Computed values

r²SCAN predicts that Si substituting for Ir at the coincidence interface of IrAl(110) with Ta-terminated WC-type TaN(0001) (one solute atom per 1.14 nm², matched at 9:16 surface cells, rotated by 5.9°, TaN strained by -0.4% and -4.2%) (remark: not checked against measurements; an idealized interface, with no sites tried inside the TaN; the host has moments that may be an artifact; the conductor would break within itself first) has a free surface segregation energy, bulk IrAl substitutional site → IrAl fracture surface (negative when surface-bound) of -2.13 eV.